{"formula": "tripotassium phosphide", "sg": "P6_3/mmc", "xc": "PBE", "elastic tensor component C33 [GPa]": 32.31, "elastic tensor component C44 [GPa]": 5.10, "polycrystalline Poisson's ratio ν (Hill average)": 0.312, "vL (polycrystal) [km/s]": 3.611, "polycrystalline transverse sound velocity [km/s]": 1.887, "Debye temperature (elastic) [K]": 190.1}
{"formula": "MgSO4", "sg": "Cmcm", "case": "-1.5% uniaxial strain along [010]", "xc": "PBE0@PBE", "calculated smallest direct gap [eV]": 8.822}